Calculated properties

With r2SCAN, we obtain for KO₉P₃Yb (space group P6̄c2, no. 188) a V/N of 15.1 Å³ per atom. With r2SCAN, we obtain for Ag₂Al₇LaY₂ (space group R3̄m, no. 166) an absorptive part of the interband relative permittivity at 3 eV of 16 and an absorptive part of the interband relative permittivity at 5 eV of 7.0. With r2SCAN, we obtain for BaCaO₃Pd (space group C2/m, no. 12) a compression modulus of 107 GPa. With r2SCAN, we obtain for La₂MgPt₄Sb₃ (space group P4̄m2, no. 115) an absolute value of the nuclear quadrupole coupling constant of magnesium of 0.258 MHz and a highest-frequency Mg NQR line of 0.077 MHz. Calculations on GeSe₃TlY (space group P2₁/m, no. 11) with r2SCAN+rVV10 yield an absolute value of the nuclear quadrupole coupling constant of germanium of 31.4 MHz and a highest-frequency Ge NQR line of 5.20 MHz. With r2SCAN+rVV10, we obtain for As₃SbSn₂Zn₂ (space group C2, no. 5) a V/N of 26.4 Å³ per atom. Calculations on AlBCu₂Se₄ (space group I4̄, no. 82) with r2SCAN shifted to the HSE06 gap yield a no(589 nm) of 2.86 and a refractive index at 589 nm for light polarized along c of 2.85. With r2SCAN, we obtain for MnSn₄ (space group I4/mmm, no. 139) (remark: metallic, and in good metals electrons carry most of the heat) a bulk/shear modulus ratio of 2.14, a vl of 3.58 km s⁻¹, a transverse wave speed cT of 1.92 km s⁻¹, an average speed of sound of 2.14 km s⁻¹, a T_Debye of 217 K and a theoretical minimum κL of 0.48 W/(m K). Calculations on AlC₂InMo₄ (space group P6̄m2, no. 187) with r2SCAN yield a dNN(Mo–C) of 2.11 angstrom, a dNN(Mo–Al) of 2.77 angstrom and a dNN(Mo–In) of 2.97 angstrom. With r2SCAN, we obtain for Ag₅Ca₃Ga₆ (space group Immm, no. 71) an absorptive part of the interband relative permittivity at 3 eV of 8.4 and an absorptive part of the interband relative permittivity at 5 eV of 4.9. Calculations on CuTiZr₄ (space group P4/mmm, no. 123) with r2SCAN yield a d ln M/d ln V of 1.72 and an incompressibility K of 97.9 GPa. Calculations on ScPtIn2 (space group Cmcm) with r2SCAN yield an average Bader charge of Sc of 1.59 e, an average Bader charge of Pt of -1.77 e and an average Bader charge of In of 0.09 e. Calculations on the 193Ir Mössbauer effect in GaIrNiZn (space group F4̄3m, no. 216) with r2SCAN yield an Ir Mössbauer shift δ (w.r.t. Ir metal) of -0.37 mm/s and a ΔEQ(Ir) of 0.00 mm/s. With r2SCAN+rVV10, we obtain for Ba2TmPaS6 (space group P21/c) (remark: 4f levels left out) a hull distance of 0.0 meV atom⁻¹ and a ρ of 5.31 g/cm^3. With r2SCAN+rVV10 shifted to the HSE06 gap, we obtain for Ag₂BaSSe (space group I4cm, no. 108) a zero-frequency electronic refractive index of 2.48, an ε_inf of 6.17, a RI at 589 nm of 2.74, a zero-frequency electronic birefringence Δn(0) of 0.102, a Δn at 589 nm of 0.134 and a threshold energy for direct absorption of 1 per micrometer of 1.77 eV. With r2SCAN+rVV10, we obtain for C₁₂H₁₂O₆P₂Pb (space group C2/c, no. 15) a calculated direct gap Eg^dir of 4.60 eV and a calculated band gap in the presence of spin-orbit coupling of 4.54 eV.